Calculated properties

Compound & Case & Method & Remark & Heat of reaction at 298 K (ΔH) [eV] \\
\hline
reaction Ru(EtCp)2(g) + 14 NH3(g) → Ru(s) + 14 HCN(g) + 23 H2(g) & - & CCSD(T) with measured sublimation enthalpies & - & 24.71 \\
the reaction Mo(CH2CHCH2)4(g) + (CH3)3CNH2(g) → Mo(s) + 14/3 CH3CHCH2(g) + CH3CN(g) & - & ωB97M(2) with measured sublimation enthalpies & the same calculation in ωB97M-V missed its lab check & 0.01 \\
the reaction 1/2 [RhCl(CO)2]2(g) → Rh(s) + 2 CO(g) + Cl(g) & - & CCSD(T) with measured sublimation enthalpies & - & 3.08 \\
reaction Ir(EtCp)(cod)(g) + 9/4 (CH3)3CNH2(g) → Ir(s) + 87/8 C2H4(g) + 9/4 HCN(g) & cod: 1,5-cyclooctadiene & ωB97M(2) with measured sublimation enthalpies & the same calculation in ωB97M-V missed its lab check & 11.54 \\